With r2SCAN+rVV10, we obtain for Na2LiPO4 [I-42m] a formation energy of -2.39 eV per atom.